Simulation summary

Within r2SCAN, W substituting for Mo at the (114)[1-10] symmetric tilt grain boundary in C11b MoSi2 (substituting for Mo 2.6 Å from the boundary plane, one solute atom per 0.81 nm²) (remark: not checked against measurements) is found to have a solute segregation energy, referenced to a substitutional site in bulk MoSi₂ (negative values favour segregation) of 0.05 eV.
Within PBEsol, boron substituted on an Si site at the coincidence interface of tetragonal MoSi₂(110) with O-terminated low (α) quartz SiO₂(0001) (area per solute 1.59 nm², supercell with 9:7 surface cells, rotation angle 19°, in-plane strains in SiO₂ of 4.4% and 4%) (remark: not checked against measurements; an idealized interface, with no sites tried inside the SiO2; the partner has distorted; the solute relaxes over 1 Å off that site) is found to have an E_seg,min (from a substitutional site in bulk MoSi₂, negative if bound) of -1.27 eV.
Within r2SCAN, Al on the Mo site at the tetragonal MoSi₂(110)/Si-terminated 3C-SiC(111) coincidence interface (substituting at the most open Mo lattice site, areal density one solute per 0.71 nm², 4:9 cell matching, rotation angle 0.1°, SiC in-plane strains of -2% and -2.3%) (remark: not checked against measurements; an idealized interface, with no sites tried inside the SiC) is found to have a solute segregation energy, referenced to a substitutional site in bulk MoSi₂ (negative values favour segregation) of -2.31 eV.